{"formula": "amorphous In-Ga-O with In:Ga = 1:2", "case": "O atom (neighbours Ga at 1.86 Å (which has 4 O), In at 2.09 Å (5 O), Ga at 2.12 Å (5 O), In at 2.26 Å (6 O)), quenched structure 4, no defects", "xc": "r2SCAN ΔSCF", "remark": "not checked against measurements; a learned potential made the glass", "core-level O 1s binding-energy shift (relative to its element's mean in the defect-free film) [eV]": -0.16}